Calculated properties

At the AM05 level, Lu5Ge3 (P63/mcm) shows a lattice parameter a of 8.201 angstrom and a c-axis lattice parameter of 6.120 angstrom. As measured, it has a = 8.24, c = 6.17 Å (hexagonal).